| compound | system | functional | remark | result |
|---|---|---|---|---|
| bare Ru(0001) | (1,3-cyclohexadiene)(p-cymene)ruthenium adsorbed, 1.01 nm² cell | RPBE//r2SCAN+rVV10 | not checked against measurements; crowded by its periodic images; the adsorbed molecule has a nearly broken bond | energy of molecular adsorption, with negative values meaning bound 1.03 eV |
| gas-phase reaction InH2(vinyl) → InH3 + C2H2 | - | ωB97M-V//PBE0-D3(BJ) | not checked against measurements | enthalpy change of the reaction at 298 K 157.4 kJ mol⁻¹; reaction free energy at 298 K and 1 bar 122 kJ mol⁻¹; reaction free energy at 500 K and 1 bar 97 kJ mol⁻¹; reaction free energy at 700 K and 1 bar 73 kJ mol⁻¹ |
| the gas-phase reaction Ni(PF3)2 → Ni(PF3) + PF3 | - | a collision-limit estimate on r2SCAN-D4//PBE0-D3(BJ) | not checked against measurements | log10 of an upper bound on the high-pressure rate constant in s⁻¹ at 200 °C -2.8; log10 of an upper bound on the high-pressure rate constant in s⁻¹ at 300 °C 0.8; log10 of an upper bound on the high-pressure rate constant in s⁻¹ at 400 °C 3.3 |
| free-standing (112) slab of tetragonal (P42/nmc) HfO2 with 8 cation layers | 3 adsorbed HF per face per 36 Å² surface unit cell, indices based on a 3.6 × 3.6 × 5.2 Å unit cell | r2SCAN on r2SCAN+rVV10 geometries | not checked against measurements | parent bulk phase energy with the monoclinic (P21/c) bulk set to zero 147.5 meV per cation |